- reaction of H2O2 with Ge(OGeH3)(OH)2–OGeH3 (model compound for GeO2) in water that cleaves the Ge–O linkage but not the reagent's O–O bond, microsolvated by 3 extra waters, 1 mol/L etchant, associative route: ωB97M-V/SMD//B3LYP-D4 (remark: this method missed its lab check) electronic energy of the first transition state relative to the separated reactants (Ge-O forms and H transfer) -2.6 kJ/mol, electronic energy of the first intermediate relative to the separated reactants (adduct) -12.6 kJ/mol, electronic energy of the second transition state relative to the separated reactants (H transfer) -5.7 kJ/mol, electronic energy of the third transition state relative to the separated reactants (Ge-O breaks) -20.5 kJ/mol
- bare CoSi2(111), ending in a Si-Co-Si trilayer, O atom (bonded to W, and to Si of the surface) of intact adsorbed WOCl4, coverage 0.91 per nm²: RPBE ΔSCF on r2SCAN+rVV10 geometries (remark: not checked against measurements; partly dissociated, with a bond stretched by over 18%; at best metastable, as a reacted form is lower) core-level O 1s binding-energy shift (relative to O bonded to W in gaseous WOCl4, after adding the adsorbate-free surface's work function) -2.76 eV
- attack of the HO2⁻ anion on the Si-N bond of the silicon nitride model cluster SiH(OH)2-NHSiH3 in aqueous solution, cleaving it with the O-O bond of the anion preserved, microsolvated by 3 extra waters, 1 mol/L etchant, associative route: ωB97M-V/SMD//B3LYP-D4 (remark: this method missed its lab check) electronic energy of the product complex relative to the separated reactants -83.8 kJ/mol
- intermediate IM2 in the W-O bond-breaking reaction of HF2⁻(aq) with the WO3 model cluster WO2(OH)-OWO2OH, 4 further explicit waters, etchant at 1 mol/L, a path on which the metal first binds the new group; at this point: with the bond whole and a new group other than water on the metal: B3LYP-D4/C-PCM W-O distance (bond to the leaving group) 1.899 Å
- monoclinic zirconia (P2_1/c, No. 14), Sc_Zr center, charge +1, spin 1, about C1 symmetry, nucleus: O with 1 Sc at 2.16 Å and 2 Zr at 2.19 to 2.26 Å, with the most spin: HSE06 (remark: a lower, rearranged state exists) net p spin on the atom (in its PAW sphere) 0.668 electrons
- S adsorbed on clean Si(100)-p(2×2) with tilted dimers, 3.4 atoms/nm², removal of one surface atom as Si(g), in-plane supercell area: 1.18 nm2: RPBE//r2SCAN+rVV10 (remark: not checked against measurements; a rebuilt layer, which a real surface needn't reach; an upper bound) removal energy (at the easiest site found, with any ligands taken from the surface) 5.53 eV
- A-lanthanum oxide, N_O center, μ_tot(q = +1) = 0 μB, μ_tot(q = 0) = 1 μB, q = +1 in a metastable atomic configuration: HSE06 (remark: one charge is never the lowest (negative U); a lower electronic state was found; the host itself traps this carrier about as well) transition level above valence band (+1/0) 0.10 eV, transition level below conduction band (+1/0) 5.14 eV
- free-standing Hf0.5Zr0.5O2 slab (parent phase: antipolar orthorhombic Pbca, orientation: (201), cation layers: 8), indices based on a 10.0 × 5.2 × 5.1 Å unit cell, layered Hf/Zr ordering, 6 adsorbed H2O per face, 75 Å² surface cell: LDA on r2SCAN+rVV10 geometries (remark: the same calculation in r2SCAN+rVV10 missed its lab check) surface energy (mean of both faces, relative to the crystal and free H2O at 0 K) -0.4 J/m2, energy change from the bare film (per H2O taken up, negative if favorable) -1.716 eV
- initially bare Ge(100), with buckled dimers (p(2×2)), then modified (added O: 3.1 per nm²), recoil ejection of Ge from the surface, kick along the outward normal to the Ge atom, which has 1 Ge-Ge and 3 Ge-O bonds to the surface and is outermost, 1.28 nm² cell at 0 K: r2SCAN molecular dynamics (remark: this method missed its lab check on differences between elements' cohesive energies; may be off, as the trajectory didn't conserve energy well) threshold recoil energy (at which the Ge leaves as GeO) 4.21 eV
- nickel monoaluminide (Pm-3m, No. 221), La_Ni center: RPBE on r2SCAN geometries (remark: not checked against measurements; may not be converged with the cell's size) solution energy (against bulk La and bulk Ni) 5.38 eV
- amorphous In-Ga-Zn oxide (In:Ga:Zn = 4:1:1), O atom (bonded to 2 In and 1 Ga; 2.86 Å from the defect) at interstitial H (charge +1; as a hydroxyl; nearest metals In at 2.4 Å, In at 2.6 Å, In at 2.7 Å, Ga at 2.8 Å and Ga at 2.8 Å): r2SCAN (remark: such values missed their lab check; a learned potential made the glass; includes a lasting rearrangement of the glass) quadrupole coupling C_Q of ¹⁷O 4.29 MHz, field-gradient asymmetry η 0.15
- uncoated beta-Ga2O3(010), ordered monolayer of the carboxylic acid C9H18O2 (R-COOH → RCOO* + H*, R = octyl, H* on a surface anion): optB88-vdW on rev-vdW-DF2 geometries (remark: not checked against measurements; the uncoated surface has a lower, rebuilt form; a small difference, which magnifies errors) reaction energy per added molecule (on going from 1.46 to 2.91 per nm², negative if favourable) -2.7 eV, reaction energy per added molecule (on going from 2.91 to 4.37 per nm², negative if favourable) -3.0 eV
- bare WC(0001), ending in W, ordered monolayer of the thiol C18H38S (R-SH → RS* + ½ H2, R = octadecyl), molecules packed at 5.47 per nm², 2 to a cell: optB88-vdW on rev-vdW-DF2 geometries (remark: this kind of calculation missed its lab check; such changes were mostly too negative; noisy by about 0.05 eV) change in work function on coating -2.42 eV
- the aqueous oxidation of the Ge-Si bond of GeH(SiH3)2-SiH3 (a cluster model of SiGe) by peracetic acid, 3 further explicit waters, etchant at 1 mol/L, one-step oxidation: PBE0-D3(BJ)/SMD//B3LYP-D4 (remark: this method missed its lab check; ωB97M-V's barriers for Ge and SiGe are far above those from measured etch rates) log10 of the Eyring rate per bond in s⁻¹ (25 °C, 1 mol/L of etchant) -3.5
- amorphous ZrO2 on amorphous Al2O3, O atom (bonded to 3 Al at 1.72 to 1.88 Å; 1.8 Å from the defect's centre; 3.2 Å into the amorphous Al2O3 from the interface) at an O vacancy (charge +2; 2.0 Å into the amorphous Al2O3 from the interface) in a stack: HSE06 (remark: one small model of the interface; includes a wider rearrangement of the stack) intrinsic-atomic-orbital (IAO) charge of O (ground state) -0.89 e
- SiCH3 on Si-terminated IrSi(011) (cell axes b < a < c) pre-covered with 12.7 Si/nm², periodic surface cell of 1.57 square nanometres: r2SCAN+rVV10//rev-vdW-DF2 (remark: the same calculation in rev-vdW-DF2 missed its lab check on clean surfaces; the surface itself rearranges) formation energy (against CH4(g), SiH4(g) and H2(g)) -0.59 eV, change in adsorption energy from the clean surface (positive if weaker) 0.36 eV
- the reactant complex of the gas-phase protolysis Sn(CH3)2F2 + HF → Sn(CH3)F3 + CH4, singlet: ωB97X-D3(BJ) entropy at 298 K and 1 bar relative to the separated reactants -124.1 J/(mol K), total Hirshfeld charge on the first reactant's atoms 0.06 e
- In-Zn-O in the amorphous phase (In:Zn at. ratio 1:2), Zn atom (bonded to 4 O at 1.96 to 1.99 Å), pristine structure from quench run 5: r2SCAN (remark: such values missed their lab check; a learned potential made the glass) quadrupole coupling C_Q of ⁶⁷Zn 13.3 MHz, field-gradient asymmetry η 0.53
- non-crystalline In–Ga–Zn oxide with [In]:[Ga]:[Zn] = 5:1:6, O atom (bonded to 2 In and 2 Zn at 2.04 to 2.24 Å), pristine structure from quench run 5: HSE06 on r2SCAN geometries (remark: such values missed their lab check; a learned potential made the glass) quadrupole coupling C_Q of ¹⁷O -2.62 MHz
- reaction Ru(C6H6)(chd)* → Ru(chd)* + C6H6* on Al-terminated RuAl(100) precovered with 1.2 chd per nm², 1.61 nm² cell, chd: 1,3-cyclohexadiene: rev-vdW-DF2 (remark: this method missed its lab check on clean surfaces' barriers; DFT didn't follow the whole path) activation barrier from the adsorbed reactant 1.36 eV, energy of the transition state relative to the gas-phase reactant 0.58 eV
- the reaction CHCHCHC* → CHCHCH* + C* on Rh(100): harmonic transition-state theory on rev-vdW-DF2 (remark: this method missed its lab check on barriers) log10 of the forward rate constant in s⁻¹ (200 °C) 6.0, log10 of the forward rate constant in s⁻¹ (300 °C) 7.2, log10 of the forward rate constant in s⁻¹ (400 °C) 8.1, log10 of the backward rate constant in s⁻¹ (300 °C, per site at unit coverages) 1.5
- SiH3 adsorbate on Ni/Si-terminated NiSi(111) with a preadsorbed dmap density of 1.9 nm⁻², 1.54 nm² cell, dmap: 1-dimethylamino-2-propoxide: r2SCAN+rVV10//rev-vdW-DF2 (remark: the same calculation in rev-vdW-DF2 missed its lab check on clean surfaces; the layer has a lower arrangement that the search missed; the clean surface's cell may differ in width) change in adsorption energy from the clean surface (positive if weaker) -0.06 eV
- intermediate along the protonolysis pathway MoOCl3(g) + N2H4(g) → MoO(NH2NH)Cl2(g) + HCl(g), doublet, whose only reacting bonds are the old H-N and the new Mo-N, off the path: PBE0-D3(BJ)//ωB97X-D3(BJ) (remark: not checked against measurements) enthalpy at 298 K relative to the separated reactants -45.6 kJ/mol
- non-crystalline In–Ga–Zn oxide with [In]:[Ga]:[Zn] = 1:3:2, O atom (bonded to 2 Ga and 2 Zn; to 2 Ga and 1 Zn without the defect; 3.23 Å from the defect) at an O vacancy holding two H (charge 0; as two H on metals; the missing O was bonded to 1 Ga and 3 Zn; nearest metals Zn at 1.7 Å, Zn at 2.0 Å, Ga at 2.3 Å, Zn at 2.9 Å and Ga at 3.2 Å): r2SCAN (remark: not checked against measurements; a learned potential made the glass; with the core hole its sign may differ) initial-state O 1s binding-energy shift (relative to its element's mean in the defect-free film) 0.42 eV, initial-state O 1s binding-energy shift (relative to the same atom without the defect) 0.55 eV